Computed values

[RPBE//rev-vdW-DF2] the reaction Co(CH2CHCH)* → Co* + CH2CHCH* on Co/Si-terminated CoSi2(110) (remark: this method puts whole depositions too far uphill): reaction energy with each species adsorbed separately = -0.82 eV
[r2SCAN+rVV10] α-cristobalite SiO2(101) with 4.9 Q³ silanols/nm², C atom (in C3NiO3; bonded to O and Ni; one of 3 alike) of the adsorbed product of the step Ni(CO)4 → Ni(CO)3* + CO, surface coverage 0.61 nm⁻² (remark: the product may have lower forms): carbon–oxygen bond length = 1.15 Å, carbon–nickel bond length = 1.77 Å, vertical distance above the highest heavy atom of the adsorbate-free surface = 1.0 Å
[ωB97M-V/SMD//B3LYP-D4] aqueous cleavage of the Si-O bond of Si(OH)-O at a corner of the cube Si8O12, whose other corners bear H (a cluster model of SiO2) by HF, microsolvated by 3 extra waters, 1 mol/L etchant, associative route (remark: this method missed its lab check): Gibbs free energy of the reactant complex relative to the separated reactants at 25 °C = 24.6 kJ mol⁻¹, free energy of TS1 (Si–F formation with H transfer) relative to the isolated reactants at 25 °C = 60.1 kJ mol⁻¹, free energy ΔG of the reaction intermediate referenced to infinitely separated reactants (adduct, 25 °C) = 57.9 kJ mol⁻¹, Gibbs free energy ΔG at 25 °C of the second transition state, involving cleavage of the Si–O bond and 2 hydrogen transfers, referenced to infinitely separated reactants = 62.2 kJ mol⁻¹, product-complex free energy at 25 °C, referenced to the free reactants = 10.2 kJ mol⁻¹
[ωB97M-V/C-PCM//B3LYP-D4] the aqueous cleavage of the In-Sb bond of In(OH)2(H2O)-SbH2 (a cluster model of InSb) by HBr, 3 further explicit waters, etchant at 1 mol/L, its parts already together, a path on which the metal first binds the new group (remark: this method missed its lab check; includes the metal's uptake of water; the metal may hold too few waters): Gibbs free energy of the reactant complex relative to the separated reactants at 25 °C = -72.7 kJ mol⁻¹, ΔG of the first intermediate (bond unbroken, new non-aqua ligand on the metal) vs. separated reactants at 25 °C = -91.4 kJ mol⁻¹, G_rel of the 2nd TS (H transfer, 25 °C, reference: reactants at infinite separation) = 61.5 kJ mol⁻¹, second-intermediate free energy referenced to the free reactants (bond not yet broken, entering group other than water bonded to the metal, 25 °C) = -14.0 kJ mol⁻¹, free energy at 25 °C of the third activated complex (cleavage of the In-Sb bond) with the separated reactants taken as zero = 6.8 kJ mol⁻¹, product-complex free energy at 25 °C, referenced to the free reactants = -21.3 kJ mol⁻¹
[RPBE on rescaled r2SCAN geometries] Ta2AlC (P6_3/mmc), F trapped at a vacancy of Al (remark: not checked against measurements): log₁₀ cv for 50% F trapping at 100 °C (cv in vacancies per host atom) = -15.7, log₁₀ cv for 50% F trapping at 400 °C (cv in vacancies per host atom) = -9.1, log₁₀ cv for 50% F trapping at 800 °C (cv in vacancies per host atom) = -6.0
[PBEsol ΔSCF on r2SCAN+rVV10 geometries] Ge(100)-(2×1) slab with one OH at the same end of every dimer in a row and one H at the opposite end, surface Ge atom (bonded to H and 2 Ge, and to N of the adsorbate; 1.7 Å below the adsorbate-free surface's top heavy atom) beside reacted NF3 (split into F2N (on Ge) and F (on Ge)), surface coverage 0.78 nm⁻² (remark: a 3p hole stands in for the 3d one; other products may be lower): Ge 3d5/2 core-level binding energy (CLBE, from the surface's pre-adsorption vacuum level, aligned to one measured peak) = 34.59 eV, Ge 3d5/2 BE shift from the substrate signal = 0.72 eV
[LAK on r2SCAN geometries] a-In–Ga–Zn–O with cation ratio In:Ga:Zn = 2:1:1, In atom (with a share of the trapped electrons; neighbours O at 2.12, 2.14, 2.16 and 2.45 Å; nearest metal Zn at 2.75 Å; 3.15 Å from the defect) at interstitial H (charge -1; as a hydroxyl; nearest metals Zn at 2.4 Å, Zn at 2.4 Å, Ga at 2.8 Å, In at 2.9 Å and Ga at 3.0 Å) (remark: such values missed their lab check, which had only other elements; a learned potential made the glass; it may ionize in a larger cell; metals trap two of the electrons, and in HSE06 such forms are almost never as stable as charge +1; the sign means little, as η is near 1): ¹¹⁵In quadrupolar coupling constant C_Q = -275 MHz, quadrupolar asymmetry parameter ηQ = 0.96
[PBEsol with a finer k-mesh on r2SCAN+rVV10 geometries] ferroelectric Pca2_1 ZrO2(111) film sandwiched between Ru(0001) electrodes under short-circuit conditions, 6 cation planes thick, hcp Ru strained to fit the film, abrupt single-domain model, polarization counted from cubic fluorite, with 1/2 O added and 1/2 H added for each outermost cation at its top interface, polarized away from the top interface (remark: not checked against measurements; includes any change in the interface's reconstruction): ΔE (stoichiometric to hydroxylated interface, O2 and H2 references, 0 K, uncorrected) = -2.66 eV per OH added
[r2SCAN ΔSCF on r2SCAN+rVV10 geometries] hydroxylated wurtzite ZnO(0001), with 5.6 bridging OH per nm², surface Zn atom (bonded to 4 O, and to I of the adsorbate; 1.1 Å below the adsorbate-free surface's top heavy atom) beside the adsorbed product of the step O-H* + SnI4 → O-SnI3* + HI, coverage 0.92 per nm² (remark: its lab check passed, but had no case like this; the slab has an unscreened polarization field; the slab's own field lowers the top's lines by roughly 0.2 eV against the substrate's; its calibration, in a metal, may not carry over; the product may have lower forms): Zn 2p3/2 core-level binding energy (CLBE, from the surface's pre-adsorption vacuum level, aligned to one measured peak) = 1024.48 eV
[r2SCAN] hafnium mononitride (HfN) (Fm-3m), indium diffusion by exchange with a vacancy, on the N sublattice, in a pair with one N vacancy: Bader charge of In in the lowest-energy configuration = -1.45 e, magnetic moment of In in the lowest-energy state = 0 μB, defect relaxation volume in the ground state = 20.4 Å3, nearest indium-hafnium separation in the lowest-energy state = 2.51 Å, nearest indium-nitrogen separation in the lowest-energy state = 3.22 Å
[rev-vdW-DF2//r2SCAN+rVV10] α-AlF3(01-12), 5c site, reaction Al* + 3 F* + 2 H2O(g) → Al vacancy + AlF(OH)2(g) + 2 HF(g) at a top Al atom (originally bonded to 5 F), A = 1.92 nm² per surface cell (remark: r2SCAN+rVV10 missed its lab check on which materials etch): overall reaction energy per atom removed = 5.67 eV
[DD-RSH-CAM] ferroelectric LN, cadmium substitutional on niobium (Cd_{Nb}) (remark: a charge may not be stable; a further charge may be stable): most positive stable charge state = 3 e, lowest stable charge state q = -5 e
[r2SCAN with semicore states] amorphous In-Zn oxide (In:Zn = 2:1), In atom (bonded to 4 O at 2.00 to 2.15 Å), defect-free, quenched sample 7 (remark: such values missed their lab check, which had only other elements; a learned potential made the glass; the sign means little, as η is near 1): ¹¹⁵In quadrupolar coupling constant C_Q = -270 MHz
[r2SCAN+rVV10] one B atom on free-standing monolayer 1H-WS2 with two S vacancies, one in each face and as close as they can be (remark: r2SCAN+rVV10 missed the one such barrier measured; bonds of the sheet break open): saddle-point energy for passage through the sheet relative to the isolated atom = -4.68 eV, saddle-point energy for passage through the sheet, relative to the pristine-sheet adatom = -2.62 eV
[TASK on r2SCAN geometries] GaAlAs2 (space group P-4m2) in which Mg replaces 6.25% of the Ga atoms (6.8×10²⁰ cm⁻³), ordered alloy, periodically repeated neutral dopants, lattice constants fixed at the undoped r2SCAN values, no SOC (remark: the same calculation in HSE06 missed its lab check): calculated ΔEg on doping (host-like band edges) = 0.013 eV
[HSE06] aluminium nitride (AlN), manganese substitutional on aluminum (Mn_{Al}), total spin moment of 3 μB in the +1 charge state and 4 μB in the 0 charge state (remark: such barriers missed their lab check, and real ones can be far lower): Marcus activation energy for hole capture by the defect in charge state 0 = 0.09 eV